PBE gives a neutral vacant gallium site (Va_Ga) (site 4 of 5) in Ga5AlP3Sb3 in P3m1, #156 (36 atoms/cell) (remark: doubtful: the moment doesn't fit the electron count, so bands are partly filled on this k-mesh) a total spin magnetic moment of the cell of 2.108 Bohr magnetons and a maximum site-projected spin moment of 0.167 Bohr magnetons.

PBEsol predicts that a neutral vacant cesium site (Va_Cs) in alpha-caesium chloride in Pm-3m, #221 (32 atoms/cell) (remark: doubtful: the moment doesn't fit the electron count, so bands are partly filled on this k-mesh) has a total spin magnetic moment of the cell of 0.779 Bohr magnetons and a maximum site-projected spin moment of 0.056 Bohr magnetons.

LDA predicts that the (110) surface plane of tetragonal silicon(IV) sulfide in I-42d, #122 (d_slab = 13.6 Å) has an electron affinity (EA) of 4.5 eV.

PBEsol gives a freestanding sheet of ordered WTe0.75Se1.25 (remark: doubtful) an electron affinity (EA) of 3.4 eV.